At the optB88-vdW//rev-vdW-DF2 level, the reaction cyclo[C(CH2CH3)CH2CH2CH2CH]* → cyclo[C(CH2CH3)CH2CH2CHCH]* + H* on Co(0001) (remark: not checked against measurements) shows a reaction energy (each species adsorbed separately) of -0.11 eV. According to HSE06 on r2SCAN geometries, an O atom (bonded to 1 Ga and 2 Zn; 3.85 Å from the defect) at an O vacancy (charge +2; the missing O was bonded to 1 In and 3 Zn; nearest metals Zn at 2.2 Å, In at 2.4 Å, Zn at 2.8 Å, Ga at 3.0 Å and Zn at 3.0 Å) in amorphous mixed oxide of indium, gallium and zinc in the atomic proportions 1:3:6 (remark: such values missed their lab check; a learned potential made the glass) has a quadrupole coupling C_Q of ¹⁷O of 5.47 MHz. At the r²SCAN level, an In atom (bonded to 5 O; to 6 O without the defect; 2.40 Å from the defect) at an O vacancy (charge 0; the missing O was bonded to 3 In and 1 Ga; nearest metals Ga at 1.8 Å, In at 2.0 Å, In at 2.4 Å, In at 2.5 Å and Ga at 3.5 Å) in amorphous In-Ga-Zn oxide (In:Ga:Zn = 2:1:2) (remark: such values missed their lab check, which had only other elements; a learned potential made the glass) shows a quadrupole coupling C_Q of ¹¹⁵In of -196 MHz and a field-gradient asymmetry η of 0.33. According to r2SCAN+rVV10, the reaction HfCl4 → HfCl3* + Cl* (dissociative adsorption) on bare rutile SnO2(110) (1.29 nm² cell) (remark: sensitive to the slab's thickness; the saddle may be that of another motion) has a Bader charge of the reacting Sn atom at the transition state of 2.52 e, a Bader charge of the reacting O atom at the transition state of -1.32 e, a Bader charge of the reacting Hf atom at the transition state of 2.54 e and a Bader charge of the reacting Cl atom at the transition state of -0.59 e.